First-principles data

When the S_C–V_Si pair in 4H-silicon carbide (4H polytype, charge +1, spin 3/2, on the hexagonal site of Si and the quasi-cubic site of C, about Cs symmetry, nucleus: Si with 4 C at 1.84 to 1.89 Å, 1.84 Å from the atom with the most spin) is calculated with PBEsol on HSE06 geometries (remark: a state with opposed spins is lower; the ground state is unsure; the isotropic part lacks core polarization), the isotropic hyperfine constant a(²⁹Si) is 8.38 MHz and the ²⁹Si anisotropic HFCC A_aniso (A∥ = A_iso + 2A_aniso) is 0.13 MHz.

When the Sn_Hf defect in hafnium orthosilicate (HfSiO4) in I4_1/amd, #141 (charge -1, spin 1/2, about D2d symmetry, nucleus: Si with 4 O at 1.61 to 1.63 Å, 3.02 Å from the atom with the most spin, mean of 2 alike) is calculated with DD-PBE0 on HSE06 geometries (remark: this charge is never the stable one; the isotropic part lacks core polarization), the isotropic hyperfine constant a(²⁹Si) is 3.00 MHz and the ²⁹Si anisotropic HFCC A_aniso (A∥ = A_iso + 2A_aniso) is -0.77 MHz.

When the Cd_Si defect in zinc-blende Si0.5Ge0.5 (an ordered alloy, charge 0, spin 1, about C3v symmetry, nucleus: Si with 4 Ge at 2.37 to 2.41 Å, 4.79 Å from the atom with the most spin, mean of 3 alike) is calculated with HSE06 (remark: the ground state is unsure; probably depends on the cell's size; the isotropic part lacks core polarization), the isotropic hyperfine constant a(²⁹Si) is -1.71 MHz and the ²⁹Si anisotropic HFCC A_aniso (A∥ = A_iso + 2A_aniso) is -1.02 MHz.

We ran HSE06 on the Cl_Si defect in diamond cubic silicon (charge 0, spin 1/2, about C1 symmetry, nucleus: Si with 3 Si at 2.30 to 2.31 Å, 4.35 Å from the atom with the most spin) (remark: may be spin-contaminated; rough, as it's sensitive to the k-mesh; the isotropic part lacks core polarization) and found that its isotropic hyperfine constant a(²⁹Si) is -176 MHz and its ²⁹Si anisotropic HFCC A_aniso (A∥ = A_iso + 2A_aniso) is -52.8 MHz.

When the Al_Si–Hf_Si pair in beta-silicon nitride in P6_3/m, #176 (charge 0, spin 1/2, about Cs symmetry, nucleus: Si with 4 N at 1.69 to 1.76 Å, 3.63 Å from the atom with the most spin, mean of 2 alike) is calculated with HSE06 (remark: the isotropic part lacks core polarization), the isotropic hyperfine constant a(²⁹Si) is 4.00 MHz and the ²⁹Si anisotropic HFCC A_aniso (A∥ = A_iso + 2A_aniso) is -0.29 MHz.

We ran DD-PBE0 on HSE06 geometries on the Si_Hf–Si_Hf pair in monoclinic hafnia (charge -1, spin 1/2, about C1 symmetry, nucleus: Si with 4 O at 1.66 to 1.72 Å, part of the defect, 3.97 Å from the atom with the most spin) (remark: this charge is never the stable one; the isotropic part lacks core polarization) and found that its isotropic hyperfine constant a(²⁹Si) is -4.74 MHz and its ²⁹Si anisotropic HFCC A_aniso (A∥ = A_iso + 2A_aniso) is 0.27 MHz.

We ran DD-PBE0 on HSE06 geometries on the Si_Ga–V_Ga pair in zinc-blende gallium(III) phosphide (charge -1, spin 1/2, about C1 symmetry, nucleus: Si with 4 P at 2.22 to 2.30 Å, part of the defect, 4.54 Å from the atom with the most spin) (remark: the isotropic part lacks core polarization) and found that its isotropic hyperfine constant a(²⁹Si) is 2.02 MHz and its ²⁹Si anisotropic HFCC A_aniso (A∥ = A_iso + 2A_aniso) is -0.17 MHz.

When the Ge_Si–Cu_i pair in low quartz (silicon dioxide) (charge 0, spin 1/2, about C1 symmetry, nucleus: Si with 4 O at 1.61 to 1.62 Å, 2.78 Å from the atom with the most spin) is calculated with PBEsol on HSE06 geometries (remark: this charge is never the stable one; the isotropic part lacks core polarization), the isotropic hyperfine constant a(²⁹Si) is -6.96 MHz and the ²⁹Si anisotropic HFCC A_aniso (A∥ = A_iso + 2A_aniso) is -1.85 MHz.

We ran PBEsol on HSE06 geometries on the F_O–La_Zr pair in zirconium orthosilicate (ZrSiO4) in I4_1/amd, #141 (charge +1, spin 1/2, about C1 symmetry, nucleus: Si with 4 O at 1.61 to 1.66 Å, 2.87 Å from the atom with the most spin) (remark: the defect's images may have set the spin's place; the isotropic part lacks core polarization) and found that its isotropic hyperfine constant a(²⁹Si) is 11.2 MHz and its ²⁹Si anisotropic HFCC A_aniso (A∥ = A_iso + 2A_aniso) is -0.47 MHz.

We ran r2SCAN on HSE06 geometries on the Cr_Si defect in disilicon dinitride oxide (Si2N2O) in Cmc2_1, #36 (charge -2, spin 2, about C1 symmetry, nucleus: Si with 1 O at 1.63 Å and 3 N at 1.64 to 1.74 Å, 3.04 Å from the atom with the most spin) (remark: the isotropic part lacks core polarization) and found that its isotropic hyperfine constant a(²⁹Si) is -9.86 MHz and its ²⁹Si anisotropic HFCC A_aniso (A∥ = A_iso + 2A_aniso) is -0.59 MHz.

When Si on Zr's site next to Ta on Zr's site in monoclinic ZrO2 in P21/c (charge 0, spin 1/2, about C1 symmetry, nucleus: Si with 3 O at 1.66 to 1.69 Å, part of the defect and with the most spin) is calculated with DD-PBE0 on HSE06 geometries (remark: this charge is never the stable one; the isotropic part lacks core polarization), the isotropic hyperfine constant a(²⁹Si) is -1609 MHz and the ²⁹Si anisotropic HFCC A_aniso (A∥ = A_iso + 2A_aniso) is -59.6 MHz.

When Si on As's site next to Zn on Ga's site in zinc-blende GaAs in F-43m (charge -1, spin 1/2, about C3v symmetry, nucleus: Si with 3 Ga at 2.38 Å and 1 Zn at 2.55 Å, part of the defect and with the most spin) is calculated with r2SCAN on HSE06 geometries (remark: the isotropic part lacks core polarization), the isotropic hyperfine constant a(²⁹Si) is -58.5 MHz and the ²⁹Si anisotropic HFCC A_aniso (A∥ = A_iso + 2A_aniso) is -43.6 MHz.